Relaxed structures from a DFT study of Si3H8 adsorbed on Si-terminated ZrSi2(021) (axes c < a < b)

They can include metastable forms and reference structures, such as a clean host or a free molecule. Learned potentials proposed many of the starting structures, and made any amorphous part.

A slab (H8Si39Zr18), relaxed in rev-vdW-DF2 with the first 30 atoms held:
65
Lattice="9.9472 0 0 -3.7619 9.2084 0 0 0 27.5" pbc="T T F"
Si 2.498 0.55 6
Si 4.559 3.619 6
Si 6.621 6.689 6
Si 7.399 1.712 6.352
Si -0.487 4.781 6.352
Si 1.575 7.851 6.352
Zr 9.669 0.187 7.045
Zr 1.783 3.256 7.045
Zr 3.845 6.326 7.045
Zr 4.782 1.242 7.301
Zr 6.844 4.311 7.301
Zr -1.041 7.381 7.301
Si -0.833 2.787 7.993
Si 1.229 5.856 7.993
Si 3.291 8.926 7.993
Si 2.007 0.879 8.345
Si 4.068 3.949 8.345
Si 6.13 7.018 8.345
Si 5.917 2.707 9.291
Si -1.969 5.777 9.291
Si 0.093 8.846 9.291
Si 8.756 0.8 9.642
Si 0.871 3.869 9.642
Si 2.932 6.939 9.642
Zr 3.141 2.345 10.335
Zr 5.202 5.414 10.335
Zr -2.683 8.484 10.335
Zr 6.14 0.33 10.591
Zr 8.202 3.4 10.591
Zr 0.316 6.469 10.591
Si 0.513 1.89 11.276
Si 2.577 4.962 11.278
Si 4.647 8.023 11.29
Si 5.408 3.043 11.655
Si -2.46 6.105 11.654
Si -0.418 9.197 11.656
Si 7.244 1.812 12.577
Si -0.645 4.864 12.585
Si 1.41 7.971 12.595
Si 2.255 2.941 13.005
Si 4.253 5.977 12.96
Si -3.555 9.109 12.969
Zr 4.545 1.393 13.643
Zr 6.602 4.453 13.642
Zr -1.239 7.552 13.68
Zr -0.415 2.463 13.918
Zr 1.654 5.57 13.853
Zr 3.735 8.656 13.876
Si 1.873 1.015 14.494
Si 3.864 4.095 14.548
Si 6.048 7.118 14.531
Si 6.938 2.011 14.895
Si -0.852 5.008 14.919
Si 1.22 8.095 14.936
H -0.723 7.696 15.662
H 3.569 8.618 15.94
H -0.376 2.696 15.975
Si -2.207 7.606 16.31
Si 5.09 8.39 16.341
Si -0.529 1.429 16.867
H -2.24 6.347 17.12
H -2.063 8.752 17.267
H 8.192 1.842 17.642
H 4.859 7.549 17.564
H 0.668 1.534 17.755
